Computed values

AgSnO(AsO4) (C2/c), F on O's site, site 4e at 0 0.08 0.25, in equilibrium with the phases into which the crystal would decompose
functional: r²SCAN with HSE06 band edges
defect formation energy of the +1 charge state for E_F at the valence band edge: -1.04 eV
defect formation energy of the 0 charge state for E_F at the valence band edge: 1.21 eV

InSb₂S₄Cl (C2/m), F-for-S substitution (FS), Wyckoff position 4i (0.29, 0, 0.65), at the chemical potential limit that most favours the defect
functional: r²SCAN+rVV10 with HSE06 band edges
defect formation energy of the +1 charge state for E_F at the valence band edge: -0.95 eV
defect formation energy of the -1 charge state for E_F at the valence band edge: 2.87 eV

t-zirconia, Ni-for-Zr substitution (NiZr), at the allowed chemical potentials that minimize its formation energy
functional: r²SCAN with HSE06 band edges
remark: further charges may be stable
defect formation energy of the -3 charge state for E_F at the valence band edge: 11.65 eV
defect formation energy of the -4 charge state for E_F at the valence band edge: 16.85 eV

ordered CdTe₀.₅Se₀.₂₅S₀.₂₅ (I-42m), N-for-S substitution (NS), at the allowed chemical potentials that minimize its formation energy
functional: r²SCAN+rVV10 with HSE06 band edges
defect formation energy of the 0 charge state for E_F at the valence band edge: 3.35 eV
defect formation energy of the -1 charge state for E_F at the valence band edge: 3.43 eV

KLaTe₂ (R-3m), La vacancy (VLa), at the allowed chemical potentials that minimize its formation energy
functional: r²SCAN+rVV10 with HSE06 band edges
remark: further charges may be stable
defect formation energy of the +3 charge state for E_F at the valence band edge: 1.10 eV
defect formation energy of the +2 charge state for E_F at the valence band edge: 1.26 eV
defect formation energy of the +1 charge state for E_F at the valence band edge: 1.67 eV
defect formation energy of the 0 charge state for E_F at the valence band edge: 3.12 eV
defect formation energy of the -1 charge state for E_F at the valence band edge: 3.65 eV
defect formation energy of the -2 charge state for E_F at the valence band edge: 4.37 eV

KAgHfTe₂Se (P2₁/m), N-for-Te substitution (NTe), crystallographic site 2e at (0.41, 0.25, 0.63), synthesis conditions most favoring the defect
functional: r²SCAN+rVV10 with HSE06 band edges
defect formation energy of the 0 charge state for E_F at the valence band edge: 1.76 eV
defect formation energy of the -1 charge state for E_F at the valence band edge: 1.79 eV

SnGeTe2 (R3m), interstitial Te, in the growth that favours it most
functional: r²SCAN+rVV10 with HSE06 band edges
remark: further charges may be stable
defect formation energy of the 0 charge state for E_F at the valence band edge: 1.43 eV
defect formation energy of the -1 charge state for E_F at the valence band edge: 1.44 eV
defect formation energy of the -2 charge state for E_F at the valence band edge: 1.47 eV

Bi(HSeO₃)(SeO₃) (Cc), interstitial O (Oᵢ), at the allowed chemical potentials that minimize its formation energy
functional: r²SCAN+rVV10 with HSE06 band edges
remark: further charges may be stable
defect formation energy of the 0 charge state for E_F at the valence band edge: 1.11 eV
defect formation energy of the -2 charge state for E_F at the valence band edge: 5.76 eV